Computed values

C2H4 on W(110) bearing a (2×1) half layer of O at threefold sites, adsorbed without dissociation, 0.88/nm² | vdW-DF2 | closest bonding distance of adsorbate C to surface W: 2.36 angstrom